Ag1 Ba2 Cu1 O8 in #1 by HSE06 => calculated E_gap 2.3 eV
Ba2 La1 Nb1 O6 in #87, [100] axis strained uniaxially by -0.8% by LDA => calculated E_gap 3.1 eV
Al2 S2 Se1 in #44 by BEEF-vdW => calculated E_gap 1.5 eV
Bi2VSbO8 in I-4, at 5 GPa by AM05 => calculated E_gap 2.2 eV
Ag1 Ge1 S2 Se1 in #12, +1.5% biaxial strain parallel to (001) by HSE12s => calculated E_gap 0.0 eV
ordered Au₅Sn₀.₅Ge₀.₅ in #2 by rMS-RPBEl => calculated E_gap 0.0 eV
Al5 As1 In1 Sb5 in #156 by HISS => calculated E_gap 1.5 eV
F3 H2 P1 in #63 by rVV10 => calculated E_gap 6.2 eV
H1 Te1 Y1 in #187, [0001] axis strained uniaxially by -1.2% by MS-PBEl => calculated E_gap 1.7 eV
Cu2InAlO4 in C2/m by PBEsol => calculated E_gap 0.9 eV
MgCd2Hg3Te6 in P3m1 by HSE06 => calculated E_gap 0.6 eV
Hg3 Mo1 N4 in #31 by HISS => calculated E_gap 1.7 eV